## ZnAlPS (space group R3m)
GGA-PBE results
ΔE_f: -0.74 eV per atom